DFT results

compound	system	theory	remark	+2/+1 trap level above the InAs valence band edge [eV]	(+2/+1) charge transition level below the CBM of InAs [eV]	+2/+1 CTL referenced to the VBM of amorphous HfO2 [eV]	Ec − E(+2/+1), amorphous HfO2 [eV]	+1/0 trap level above the InAs valence band edge [eV]	(+1/0) charge transition level below the CBM of InAs [eV]
arsenic occupying an indium lattice site near the interface of HfO2 on In-terminated InAs(001)	6.7 Å into the InAs from interface 2, the lower cation-terminated (001) face of InAs against HfO2, at a site bonded to 4 As	HSE06	one site in one model; one charge is only metastable; this method missed its lab check	0.31	-0.07	2.39	3.16	0.57	-0.33